LaSeBr (space group Pbca, no. 61) / r2SCAN+rVV10 / volume per atom 31 A^3/atom